Calculated properties

Compound; Case; Functional; Remark; Initial-state average ICOHP of the back bonds to Ge left unbroken, for surface Ge that gains 1 added O neighbors [eV]; Bond-averaged ICOHP for intact back bonds from surface Ge with 1 added O to neighboring Ge, after modification [eV]
O adsorbed at 0.8 per nm² on H-terminated Ge(111) (one H on each top Ge); 1.25 nm² surface cell; r2SCAN+rVV10; from a provisional projection; -5.29; -5.32